At the r2SCAN level, Sc$_{3}$Ni$_{2}$Al$_{3}$ (P$\bar{6}$2m) shows a magnetic moment per atom of 0.00 μB/atom. According to r2SCAN, clinobarylite (BaBe$_{2}$Si$_{2}$O$_{7}$) has a shear modulus μ of 70 GPa and a tensile modulus of 168 GPa. According to r2SCAN+rVV10, Ga$_{2}$SnGeS$_{6}$ (Fdd2) has a magnetic moment per atom of 0.00 μB/atom. At the r2SCAN level, TaBeGa (C2/m) shows a formation energy of -0.34 eV per atom.